First-principles data

[r2SCAN with HSE06 band edges] FLaSe [P6_3/mmc], Ni incorporated on the La sublattice: emission linewidth at 300 K for hole capture by the -2 charge state = 0.45 eV
[r2SCAN with HSE06 band edges] Ca4N4Ti [P-1], C incorporated on the N sublattice, 2i site at (0.12, 0.17, 0.57): emission linewidth at 300 K for hole capture by the -1 charge state = 0.43 eV
[r2SCAN with HSE06 band edges] Hf2N2S [Immm], vacant Hf site: PL band width W(300 K) for electron capture by the +2 state = 0.51 eV
[DD-RSH-CAM] monoclinic Ga2O3, Na incorporated on the Ga sublattice, 4i site at (0.34, 0, 0.19): PL band width W(300 K) for electron capture by the -1 state = 0.74 eV